{"compound": "monoclinic Y4GeTe4", "space_group": "C2/m", "method": "r2SCAN+rVV10", "real part of the dielectric function at 633 nm": 10, "ε2 at 633 nm": 9.4}
{"compound": "hexagonal InCuNd", "space_group": "P-62m", "method": "r²SCAN", "real part of the dielectric function at 633 nm": 3.8, "ε2 at 633 nm": 19}
{"compound": "orthorhombic Au2PtPd5", "space_group": "Pbam", "method": "r²SCAN", "real part of the dielectric function at 633 nm": -14, "ε2 at 633 nm": 17}
{"compound": "tetragonal CuPtPdHf", "space_group": "I-4m2", "method": "r²SCAN", "real part of the dielectric function at 633 nm": 5.0, "ε2 at 633 nm": 24}
{"compound": "HfZrAu6", "space_group": "Pmm2", "method": "r²SCAN", "real part of the dielectric function at 633 nm": 1.4, "ε2 at 633 nm": 17}
{"compound": "hexagonal Tm5Ge3C", "space_group": "P6_3/mcm", "method": "r²SCAN", "real part of the dielectric function at 633 nm": 6.5, "ε2 at 633 nm": 12}
{"compound": "tetragonal Pd2BaSb2", "space_group": "I4/mmm", "method": "r2SCAN+rVV10", "real part of the dielectric function at 633 nm": -0.22, "ε2 at 633 nm": 13}
{"compound": "orthorhombic Rh4Y3As4", "space_group": "Immm", "method": "r²SCAN", "real part of the dielectric function at 633 nm": 7.6, "ε2 at 633 nm": 17}